Computed values

MACE-MPA-0 (machine-learned potential) predicts that PbCsI2Br perovskite (space group P4/mmm) has an energy relative to the Pmmm structure of -28.51 meV/atom.